Calculated properties

With r2SCAN meta-GGA, we obtain for IrRh4Zr(111) (space group Cmmm) a γ_surf of 2.46 J/m2.
Calculations on dimanganese silicate(001) (space group I-42d) with r2SCAN+U yield a γ_surf of 1.15 J/m2.
With r2SCAN meta-GGA, we obtain for As3LaLi6(2-1-12) (space group P31m) a γ_surf of 0.64 J/m2.
Calculations on Al3Nb15Sn2(111) (space group P42/m) with r2SCAN meta-GGA yield a γ_surf of 2.16 J/m2.
Calculations on AuBa3Ra2Sb3(30-34) (space group P63/mcm) with r2SCAN meta-GGA yield a γ_surf of 0.48 J/m2.
Calculations on a (201)-oriented surface of safflorite (cobalt diarsenide) (space group Pnnm) (non-spin-polarized) with r2SCAN meta-GGA yield a γ_surf of 1.33 J/m2.
With r2SCAN meta-GGA, we obtain for Al3Ni2Y(11-20) (space group P6/mmm) (non-spin-polarized) a γ_surf of 1.77 J/m2.
With r2SCAN meta-GGA, we obtain for Fe9Ga7(010) (space group Cmmm) a γ_surf of 1.50 J/m2.
With r2SCAN meta-GGA, we obtain for CuHf4Ir3(100) (space group Pm) a γ_surf of 1.76 J/m2.
With r2SCAN meta-GGA, we obtain for Cl3O3PSn(201) (space group C2/m) a γ_surf of 0.10 J/m2.
Calculations on the (001) surface of Zr3Co2Pd2In2Sb (space group I-4m2) with r2SCAN+rVV10 yield a γ_surf of 1.65 J/m2.
With r2SCAN meta-GGA, we obtain for Al4Be2GeN8Si(1-10) (space group P1) (remark: may be polar) a γ_surf of 2.33 J/m2.